First-principles data

| crystal | symmetry | system | method | remark | result |
|---|---|---|---|---|---|
| Ba3W2O9 | R-3c | W vacancy | r2SCAN with HSE06 band edges | further charges may be stable | unpaired electrons (charge +4) 2; unpaired electrons (charge +3) 1; unpaired electrons (charge +2) 0.00; unpaired electrons (charge +1) 1; unpaired electrons (charge 0) 0.00; unpaired electrons (charge -1) 1 |
| Mg2HgZnS4 | I-42m, #121 | F dopant on a S site (FS), in the growth that favours it most | r2SCAN with HSE06 band edges | - | formation energy with Fermi level at valence band top (charge +1) -0.35 eV; formation energy with Fermi level at valence band top (charge -1) 3.89 eV |
| BaAlSiH | P3m1, #156 | (10-11) face, H-terminated, with Al beneath and, on the other side, Si-terminated, with Ba beneath | r²SCAN | - | mean surface energy 1.08 J/m²; mean tensile surface stress averaged over directions 0.5 N/m |
| CuMnO3F | Imma | - | r²SCAN | - | formation energy -1.49 eV per atom |
| Sr2Cu2ZrSe5 | C2/m, #12 | (31-1) face, Cu-terminated, with SrSe beneath, from the bulk band edges | r²SCAN | - | electron affinity 3.88 eV |
| wurtzite ZnSe | P63mc | Tb on Zn's site, in the growth that favours it most | r2SCAN with HSE06 band edges | - | formation energy with Fermi level in mid gap 1.07 eV |
| YGaS3 | Ama2, #40 | - | r2SCAN+rVV10 with HSE06 band edges | - | p type limit above valence band 0.63 eV; n type limit below conduction band 0.16 eV |
| Y2NiAlO6 | P21/c, #14 | (010) face, O-terminated, with O and Y beneath | r2SCAN+U | - | surface energy 1.44 J/m² |
| monoclinic ZrO2 | P21/c, #14 | Al–Mg complex (AlZr–MgZr) | HSE06 | the host may rearrange around Al_Zr–Mg_Zr(-1) | metastable transition level above valence band (-1/-2) 2.30 eV; metastable transition level below conduction band (-1/-2) 2.90 eV |
| LaCo2AsN | Cmcm, #63 | (112) face, Co-terminated, with As beneath | r²SCAN | - | outer atoms move out from slab middle (Co) -0.41 Å |
| AgCuAl2Se4 | I-42m, #121 | electron trapped by its own lattice distortion | r²SCAN | no self-trapped carrier was found | trapping energy 0.00 eV |
| BaCaTe4 | P4/nbm, #125 | H at an interstitial site (H_i) | DD-RSH-CAM | - | transition level above valence band (+1/-1) 0.26 eV; transition level below conduction band (+1/-1) 0.71 eV |
| CuHg2BSe4 | I-4 | (102) surface, ending in half a plane of Se over 2 Se | r²SCAN | - | work function 5.54 eV |
| HgCdSe2 | Pmn21, #31 | (010) face, CdSe-terminated, with CdSe beneath, from the bulk band edges | r2SCAN+rVV10 | - | ionization energy 5.78 eV |
| baddeleyite-type NbON | - | C dopant on an O site (CO) | HSE06 | - | transition level above valence band (+4/+2) 1.59 eV; transition level below conduction band (+4/+2) 1.17 eV; transition level above valence band (+2/+1) 2.01 eV; transition level below conduction band (+2/+1) 0.75 eV |
| CdZnSe2 | I-42d, #122 | Zn-on-Cd antisite (ZnCd), in the growth that favours it most | r2SCAN+rVV10 with HSE06 band edges | - | formation energy with Fermi level in mid gap 0.07 eV |
| Ni2O(PO4) | I41/amd, #141 | - | r2SCAN+U | - | site moments (Ni) 1.47 μB |
| orthorhombic Y2W3O12 | - | vacant O site (VO), site 8d at 0.24 0.18 0.48, in the growth that favours it most | r2SCAN with HSE06 band edges | - | formation energy with Fermi level in mid gap 2.06 eV |
| V1.5Fe1.5Se4 | C2/m, #12 | random substitutional alloy | r²SCAN | - | formation energy -0.66 eV per atom |
| HgCd3Te4 | P-43m, #215 | Te-on-Cd antisite (TeCd) | r2SCAN+rVV10 with HSE06 band edges | further charges may be stable | zero phonon line (electron capture at charge +1) 0.74 eV; relaxation energy (electron capture at charge +1) 0.44 eV; mean phonon energy (electron capture at charge +1) 13 meV; lower bound on the Huang Rhys factor (electron capture at charge +1) 34.2; classical barrier to nonradiative capture (electron capture at charge +1) 0.05 eV |
| wurtzite ZnO | P63mc, #186 | S–vacancy pair moving on the O sublattice, doubly positive | HSE06 | - | migration barrier (within the (0 0 1) plane) 1.62 eV; top of the highest hop in which the guest moves 0.83 eV |
| ScMgPt2Ga4 | Amm2, #38 | (102) face, terminated by a half-occupied layer of Mg, with Sc beneath | r²SCAN | - | work function 3.52 eV |
| BaNb8O14 | Pbam, #55 | (110) face, Ba2O2-terminated, with Nb beneath, from the bulk band edges | HSE06 | - | electron affinity 2.35 eV |
| HoFe2Ge2 | I4/mmm | (001) surface, ending in half a plane of Ho over Ge | r²SCAN | - | work function 3.12 eV |